Formula & Space group & System & Functional & Remark & Result \\
\hline
Mn$_{2}$CaNAs & #63 & neutral Mn-on-As antisite, 30-site supercell & DFT-PBEsol & doubtful: the moment doesn't fit the electron count, so bands are partly filled on this k-mesh & calculated gap between filled and empty levels 0.000 eV \\
Ni$_{4}$CuPt$_{2}$Rh & #139 & - & MACE-MPA-0 (machine-learned potential) & - & bulk modulus 214 GPa \\
RuCu2O5 & C2/m & neutral O vacancy (1-fold site), 32-atom cell, from the pure elements & r²SCAN+D3(BJ) & - & defect formation energy 2.17 eV \\
Zn$_{2}$Ca$_{2}$Sr & #12 & Na substituting for Sr, 1 out of 5 & HISS & - & density of states within about 0.4 eV of the Fermi level 0.657 states/eV per atom \\
Ca2InBi5 & I4/mmm & neutral Ca-on-Bi antisite (next to 6 Bi, 4 Ca and 2 In), 32-atom cell & DFT (LDA) & - & density of states within about 0.4 eV of the Fermi level 0.519 states/eV per atom \\
ordered Ag$_{2}$HfS$_{2}$Te$_{0.5}$Se$_{0.5}$ & #8 & - & PET-OMAD-S (machine-learned potential) & - & volume 23.3 Å³/atom \\
Mn$_{2}$MgO$_{8}$ & #164 & 2D form, layer count 3 & r²SCAN+D3(BJ) & doubtful & hole mass (harmonic mean over directions) 2.162 m_e \\
RbLiHgF6 & P312 & neutral Hg interstitial, 27-atom cell, from the pure elements & r²SCAN+SOC & - & defect formation energy -4.75 eV \\
BeZn3Te4 & P-4m2 & Cl substituting for Te (next to 2 Be and 2 Zn), 1 in 16 & DFT (r2SCAN) & - & substitution energy 1.21 eV \\
HfIrSn & - & (110) film, about 9 Å thick & DFT-PBEsol & - & lattice constant a 4.454 Å; lattice constant b 6.299 Å; mean distance to the nearest neighbour 2.633 Å; height between the outermost atoms 6.863 Å \\
Sr2Cu4SnGe3 & P-4m2 & neutral Sr vacancy, 30-atom cell & DFT (r2SCAN) & - & mean outward shift of the defect site's first shell of neighbours -0.031 Å; largest shift of a host atom 0.089 Å \\
SnCuAuAg(001) & #11 & 10.4 Å thick & DFT-PBEsol & - & work function 4.51 eV \\
CaPtP & Pmc21 & (110) surface, 3.8 Å film & HISS & doubtful: it includes the strain energy of another functional's geometry & surface energy 1.11 J/m2 \\
SnSi4C & P3m1 & - & mBJ & - & calculated widest gap near the Fermi level 0.446 eV; calculated gap between filled and empty levels 0.446 eV \\
GaMnNi$_{2}$(100) & #139 & 3.7 Å thick & PBEsol+SOC & - & density of states within about 0.2 eV of the Fermi level 0.600 states/eV per atom; largest spin moment on one atom 3.849 μB; largest orbital moment on one atom, in size 0.017 μB \\
Ga$_{2}$Pt$_{4}$Ca$_{3}$ & #12 & - & SevenNet-l3i5 (machine-learned potential) & - & volume 21.4 Å³/atom \\